Computed values

Formula & Symmetry & System & Theory & Result \\
\hline
Na3AgBr3I & Pm-3m & - & SG4 & calculated band gap 1.28 eV \\
Y2In2AlN5 & R-3m & - & DFT (r2SCAN) & V/N 12.5 Å^3/atom \\
RuPdP & F-43m & - & RPA@r2SCAN & E_f -0.41 eV/atom \\
BaZnGa2Mg & I-4m2 & same cell size and shape as BaZnGa2Al & DFT-PBEsol & phonon-limited basal-plane resistivity at 300 K 20.89 μΩ-cm; c-axis resistivity due to electron-phonon scattering at 300 K 16.10 μΩ-cm; electron-phonon coupling constant λ 0.378; average distance an electron travels between collisions at 300 K 8.804 nm \\